| Formula | Case | Method | Remark | Initial-state Si 2p binding-energy shift caused by the defect (one atom 3.5 Å from the defect's centre) [eV] | Initial-state Si 2p binding-energy shift caused by the defect (one atom 3.7 Å from the defect's centre, the lower in value of 2 sorts there) [eV] | Initial-state Si 2p binding-energy shift caused by the defect (one atom 3.7 Å from the defect's centre, the higher in value of 2 sorts there) [eV] |
|---|---|---|---|---|---|---|
| SiO2/Si(111) stack | interstitial H (charge +1; 1.2 Å into the amorphous SiO2 from the interface; nearest its centre are H at 0.0 Å, O at 1.0 Å and Si at 2.3 Å) in a stack | PBEsol on HSE06 geometries | atoms' shifts narrowly missed their lab check; one small model of the interface; a lower structure may be missing | 0.50 | 0.46 | 0.68 |